First-principles data

| formula | symmetry | system | method | remark | d(Nb–N) of the most stretched bond at tensile strain ε = 6.9% [Å] | d(Nb–N) of the most stretched bond at tensile strain ε = 7.2% [Å] | d(Nb–N) of the most stretched bond at tensile strain ε = 7.5% [Å] |
|---|---|---|---|---|---|---|---|
| cubic niobium nitride | Fm-3m, No. 225 | [110] tensile deformation with full transverse and shear relaxation | r²SCAN | in r2SCAN the structure is unstable, or nearly so, even before it's strained | 2.238 | 2.239 | 2.240 |